First-principles data

| crystal | symmetry | system | method | result |
|---|---|---|---|---|
| Ta3Si2 | P4/mbm | point defect O_i[0], 30-atom cell | r2SCAN meta-GGA | density of states within about 0.4 eV of the Fermi energy 0.483 states/eV per atom |
| copper aluminate (CuAl2O4) | I41/amd | point defect Ge_Al, 1 in 8 | SOGGA11 | density of states within about 0.4 eV of the Fermi energy 0.485 states/eV per atom; spin polarization near EF -72.46 %; total magnetization of the cell 3 Bohr magnetons; maximum spin magnetic moment on a single atom 0.577 Bohr magnetons |
| UFeSi | Pnma | - | DFT (PBEsol) | density of states within about 0.4 eV of the Fermi energy 1.546 states/eV per atom |
| Ba4GaGe7 | P-6m2 | - | OFR2 | density of states within about 0.4 eV of the Fermi energy 0.543 states/eV per atom |
| Ca2MgPd3Sb4 | P-4m2 | point defect Ca_i[0], 30-atom cell | r2SCAN meta-GGA | density of states within about 0.4 eV of the Fermi energy 0.305 states/eV per atom |
| NiAs-type PtSn | - | point defect Ti_Pt, 1 in 16 | HSE06 hybrid DFT | density of states within about 0.4 eV of the Fermi energy 0.334 states/eV per atom |
| A15 V3Sn | Pm-3n | point defect Ti_Sn, 12.5% Ti | DFT (PBEsol) | density of states within about 0.4 eV of the Fermi energy 1.283 states/eV per atom |
| Cs2MoBr6 | Fm-3m | neutral Cs vacancy, 36-atom cell | r2SCAN meta-GGA | density of states within about 0.4 eV of the Fermi energy 0.361 states/eV per atom; spin polarization near EF 99.45 %; total magnetization of the cell 7 Bohr magnetons; maximum spin magnetic moment on a single atom 1.453 Bohr magnetons |
| Zr3Se2Te4 | P-3m1 | Bi substituting for Zr (next to 6 Te), 1 in 12 | r2SCAN+D3(BJ) | density of states within about 0.4 eV of the Fermi energy 0.259 states/eV per atom |
| YTiIr2Al | I-4m2 | - | HISS | density of states within about 0.4 eV of the Fermi energy 0.489 states/eV per atom |
| cubic Laves phase NbCr2 | - | point defect Sr_Nb, 1 in 8 | r2SCAN+SOC | density of states within about 0.4 eV of the Fermi energy 0.919 states/eV per atom |
| Ba3CaSn2O9 | P-3m1 | point defect V_O[0] (next to 1 Ca and 1 Sn), 30-atom cell | DFT (PBEsol) | density of states within about 0.4 eV of the Fermi energy 0.643 states/eV per atom |
| Cu2CdSnSTe3 | Cm | point defect I_Te (site 2 of 2), 1 in 12 | DFT (PBEsol) | density of states within about 0.4 eV of the Fermi energy 0.178 states/eV per atom |
| Ag3Cu3Al | R3m | point defect In_Ag (site 3 of 3), 1 in 12 | HSE06 hybrid DFT | density of states within about 0.4 eV of the Fermi energy 0.242 states/eV per atom |
| IrPdCuGa | F-43m | - | DFT (PBEsol) | density of states within about 0.4 eV of the Fermi energy 0.433 states/eV per atom |
| WMo2CrC4 | Pmm2 | - | vdW-DF-C09 | density of states within about 0.4 eV of the Fermi energy 0.250 states/eV per atom |
| Y2BiO2 | I4/mmm | point defect As_Bi, 1 in 5 | DFT (PBEsol) | density of states within about 0.4 eV of the Fermi energy 0.143 states/eV per atom |
| FePd2Al4 | R-3m | - | AM05 | density of states within about 0.4 eV of the Fermi energy 0.482 states/eV per atom |
| ScZnVO4 | Imma | point defect Sc_Zn[0], 28-atom cell | v2-sregTM | density of states within about 0.4 eV of the Fermi energy 0.212 states/eV per atom; spin polarization near EF 99.23 %; total magnetization of the cell 8.99 Bohr magnetons; maximum spin magnetic moment on a single atom 1.964 Bohr magnetons |
| PtCu3Al | R3m | neutral Pt vacancy, 35-atom cell | HSE06 hybrid DFT | density of states within about 0.4 eV of the Fermi energy 0.313 states/eV per atom |
| Pt3NiSe8 | R-3m | point defect P_Se (next to 3 Pt), 1 in 32 | rVV10 | density of states within about 0.4 eV of the Fermi energy 0.318 states/eV per atom |
| HoFe3B2 | P6/mmm | - | r2SCAN meta-GGA | density of states within about 0.4 eV of the Fermi energy 1.042 states/eV per atom; spin polarization near EF -69.95 %; maximum spin magnetic moment on a single atom 3.467 Bohr magnetons |
| delta-Pd2Al3 | P-3m1 | W substituting for Pd, 1 in 18 | HSE06 hybrid DFT | density of states within about 0.4 eV of the Fermi energy 0.267 states/eV per atom |
| TiRuPtAl | P4mm | point defect Nb_Ti, 1 in 8 | r2SCAN+SOC | density of states within about 0.4 eV of the Fermi energy 0.578 states/eV per atom |